DFT results

Crystal, Symmetry, Functional, Result
VCrO5, "Pnma, orthorhombic", r²SCAN+U, rms displacement along one axis at 298 K (Cr) 0.079 Å; rms displacement along one axis at 298 K (V) 0.082 Å; rms displacement along one axis at 298 K (O) 0.114 Å
PtMgSr, "Pnma, orthorhombic", DFT (r2SCAN), rms displacement along one axis at 298 K (Sr) 0.101 Å; rms displacement along one axis at 298 K (Mg) 0.106 Å; rms displacement along one axis at 298 K (Pt) 0.101 Å
In2Mg5, "Ibam, orthorhombic", DFT (r2SCAN), rms displacement along one axis at 298 K (Mg) 0.133 Å; rms displacement along one axis at 298 K (In) 0.115 Å
Rb2H3PO8Se, "Pc, monoclinic", DFT (r2SCAN), rms displacement along one axis at 298 K (Rb) 0.156 Å; rms displacement along one axis at 298 K (H) 0.186 Å; rms displacement along one axis at 298 K (P) 0.137 Å; rms displacement along one axis at 298 K (Se) 0.130 Å; rms displacement along one axis at 298 K (O) 0.169 Å
InCaF5, "C2/c, monoclinic", DFT (r2SCAN), rms displacement along one axis at 298 K (Ca) 0.097 Å; rms displacement along one axis at 298 K (In) 0.085 Å; rms displacement along one axis at 298 K (F) 0.159 Å
Au3Zr, "Pmmn, orthorhombic", DFT (r2SCAN), rms displacement along one axis at 298 K (Zr) 0.079 Å; rms displacement along one axis at 298 K (Au) 0.087 Å
BiSc2RuO8, Cmmm, DFT (r2SCAN), rms displacement along one axis at 298 K (Bi) 0.062 Å; rms displacement along one axis at 298 K (Sc) 0.069 Å; rms displacement along one axis at 298 K (Ru) 0.053 Å; rms displacement along one axis at 298 K (O) 0.081 Å
MnNb2O6, Pbcn, r²SCAN+U, rms displacement along one axis at 298 K (Mn) 0.079 Å; rms displacement along one axis at 298 K (Nb) 0.063 Å; rms displacement along one axis at 298 K (O) 0.080 Å